Calculated properties

At the PBEsol+DMFT level, TaMoCo₄Al₂ intermetallic in P4/mmm, #123 shows a largest lasting moment of a d shell in the paramagnet of 0.570 μB, a largest instantaneous moment of a d shell of 1.761 μB and a mass enhancement of the quasiparticles of 1.954.

At the DFT-LDA level, Ti₃Co₄Pt intermetallic in R-3m, #166 shows a density of states within about 0.2 eV of the Fermi level of 0.746 states/eV per atom.

At the BEEF-vdW level, the barium tantalum oxide BaTa₇O₉ in P4/mmm, #123 shows a density of states within about 0.4 eV of the Fermi level of 0.216 states/eV per atom.

According to r2SCAN meta-GGA, a 2D form of Sn₂GeSe₆ (isotropic in-plane strain of +1%) has an ionization energy of 6.27 eV.